- NbReB (space group Fmmm): r2SCAN (remark: doubtful: it includes the strain energy of another functional's geometry) formation energy -0.4 eV per atom
- β1-PdZn: PET-OMat-S (machine-learned potential) formation energy -0.6 eV per atom
- IrCo2 (space group P3m1): MACE-MPA-0 (machine-learned potential) formation energy 0.0 eV per atom
- ordered Si3.5Ge0.5C3 (space group R3m): LDA (remark: doubtful: it includes the strain energy of another functional's geometry) formation energy -0.1 eV per atom
- ordered In0.5Ga0.25Al0.25Sb (space group Cm): PBE formation energy -0.1 eV per atom
- HfSiC2 (space group P3m1), P3m1 order with 12% unlike pairs: PBEsol (remark: doubtful: it includes the strain energy of another functional's geometry) formation energy -0.1 eV per atom
- Li2Be2GeS (space group P4mm): LDA formation energy -0.5 eV per atom
- Ge2C (space group P-3m1): PBE formation energy 1.2 eV per atom
- MoSeTe (space group P-6m2): revPBE (remark: doubtful: it includes the strain energy of another functional's geometry) formation energy -0.4 eV per atom
- ordered HgSe0.5Te0.5 (space group P3m1): PBE (remark: doubtful) formation energy -0.2 eV per atom
- MoRe (space group P3m1): PET-OMAD-S (machine-learned potential) formation energy 0.2 eV per atom
- CoMoS2Se2 (space group Cm): rev-vdW-DF2 formation energy -0.5 eV per atom
- BaFe4O6 (space group C2/m): PBE+U formation energy -1.7 eV per atom
- PbSn3S8 (space group Cmmm): SevenNet-0 (machine-learned potential) formation energy -0.1 eV per atom
- WRuIr2O8 (space group Pmmm): TPSS (remark: doubtful: it includes the strain energy of another functional's geometry) formation energy -1.1 eV per atom
- Ag2CuIn3Sn2 (space group Pm): PBE formation energy 0.0 eV per atom
- ordered K0.5Na0.5MnF3 (space group P21/m): PBE+U formation energy -3.0 eV per atom
- CuCo2 (space group P-6m2): MACE-MPA-0 (machine-learned potential) formation energy 0.1 eV per atom
- SrH2 (space group Fm-3m): PBEsol formation energy -0.5 eV per atom [measured: SrH2 (distorted PbCl2 type, Pnma): formation enthalpy = -42.3 kcal/mol]
- Mg4MnO5 (space group R-3m): MS2 (remark: doubtful: it includes the strain energy of another functional's geometry) formation energy -2.6 eV per atom
- RbKPtI6 (space group F-43m): PBE (remark: doubtful: it includes the strain energy of another functional's geometry) formation energy -0.9 eV per atom
- HfZr3O8 (space group I-42m): MACE-MPA-0 (machine-learned potential) formation energy -3.5 eV per atom
- AuBi3 (space group P4/mmm): PBEsol formation energy 0.1 eV per atom
- GaAl2N3 (space group Cm), Cm order with 44% unlike pairs: PBE formation energy -1.1 eV per atom